At the HSE06 level, neutral interstitial Cu in Mg2Zn4S5Se in Cm, no. 8 (relative to the pure elements, supercell of 36 atoms) (remark: doubtful: it includes the strain energy of another functional's geometry) shows a defect formation energy of 3.08 eV. According to PBEsol, a neutral Al vacancy (site 3 of 3) in WAl3 in Pmm2 (32-atom cell) has a density of states within about 0.4 eV of the Fermi level of 0.371 states/eV per atom. According to r²SCAN, Mo2Si3C5 in Imm2, no. 44 has an energy of formation of 0.25 eV per atom. At the LDA level, a neutral vacant S site (next to 3 Cd and 1 Zn) in CdZn5S2Se4 in P3m1, no. 156 (relative to the pure elements, supercell of 36 atoms) (remark: doubtful: it includes the strain energy of another functional's geometry) shows a defect formation energy of 3.14 eV. According to PBEsol, a B dopant on an O site (site 1 of 2) in CaNi4O8 in R-3m, no. 166 (1 of 16 replaced) (remark: doubtful: the moment doesn't fit the electron count, so bands are partly filled on this k-mesh) has a density of states within about 0.4 eV of the Fermi level of 0.537 states/eV per atom, a spin polarisation near the Fermi level of 17.21 %, a net spin moment of the cell of 8.361 μB and a largest spin moment on one atom of 1.546 μB. At the r²SCAN level, a Cl dopant on a C site in Nb2CN in P-6m2, no. 187 (1 of 8 replaced) shows a substitution energy of 2.74 eV. At the r²SCAN level, YFe2O6 in P-31m, no. 162 shows a theoretical band gap of 0.00 eV. At the mBEEF level, Ba2NiP in R3m, no. 160 shows a density of states within about 0.2 eV of the Fermi level of 0.641 states/eV per atom and a mean Fermi velocity of 3.573 10⁵ m/s. According to SevenNet-l3i5 (machine-learned potential), Ba3La3YO9 in R3 has a shear modulus (Hill average) of 34.44 GPa, a Young's modulus (Hill average) of 91.49 GPa, an elastic constant C11 of 145.2 GPa, an elastic constant C12 of 72.49 GPa, an elastic constant C13 of 49.53 GPa and an elastic constant C33 of 165.9 GPa. At the r²SCAN level, a (11-20) film of LaY4Al2 (about 8 Å thick (on the ordered crystal's own axes), with In for the outermost Al) shows a density of states within about 0.2 eV of the Fermi level of 1.137 states/eV per atom. At the OFR2 level, neutral interstitial B in In3Sn in P4/mmm, no. 123 (32-atom supercell) shows a density of states within about 0.4 eV of the Fermi level of 0.470 states/eV per atom. At the r2SCAN+D3(BJ) level, a Br dopant on a S site (site 1 of 2) in ordered PtSSe0.5Te0.5 in P21/m, no. 11 (1 of 8 replaced) shows a substitution energy of 0.55 eV. According to r2SCAN+SOC, a Si dopant on an Al site (site 3 of 3) in Au8Al3 in R-3c, no. 167 (1 of 12 replaced) has a density of states within about 0.4 eV of the Fermi level of 0.199 states/eV per atom. According to PBEsol, Mn2Ag13Bi6O18 in R3m (far pair) has a density of states within about 0.4 eV of the Fermi level of 0.096 states/eV per atom, a spin polarisation near the Fermi level of 15.74 %, a net spin moment of the cell of 7 μB, a largest spin moment on one atom of 3.711 μB and an interaction energy of the pair (negative for attraction) of 1.666 eV. At the PBEsol level, ordered In0.25Al0.75P0.5As0.5(010) in Cm, no. 8 (6.0 Å thick) shows a theoretical smallest direct gap of 0.423 eV. At the r2SCAN+D3(BJ)+SOC level, an isolated sheet of MoSSe in R3m, no. 160 (1-layer slab) shows a cleavage energy of 0.45 J/m².